Calculated properties

4H-SiC (P6_3mc, no. 186), Co_Si defect, polytype 4H, site Si_h, q = +1, N_def = 1E20 cm^-3, carrier scattering excluded, direction-averaged | PBEsol (partly with r2SCAN force constants) + T-matrix and Boltzmann transport (remark: the same calculation in r2SCAN missed its lab check on dopants that give free carriers; from a small supercell, whose images affect the defect strongly) | κ_lat at 300 K with the defects modeled as pure mass disorder: 264 W/m-K